First-principles data

r2SCAN+rVV10 predicts that orthorhombic AuTeO4 (space group Cmmm) has a resistivity–mean free path product along the worst axis of 82.1 ×10⁻¹⁶ Ω m².
r²SCAN gives V5NiRu6 (space group Immm) a resistivity–mean free path product along the worst axis of 18.2 ×10⁻¹⁶ Ω m² and a spin polarisation of the current of 33 %.
r²SCAN predicts that AgAu4Al (space group Cmmm) has a resistivity–mean free path product along the worst axis of 12.2 ×10⁻¹⁶ Ω m².
r²SCAN predicts that monoclinic CuPtSe4 (space group P2/m) has a resistivity–mean free path product along the worst axis of 39.8 ×10⁻¹⁶ Ω m².